Calculated properties

A W dopant on a Nb site (W_Nb) in ordered Ta0.5Nb0.5Co2 (space group No. 216) (on 1 of 4 sublattice sites) was studied in GGA-PBEsol, where its substitution energy equals 0.55 eV.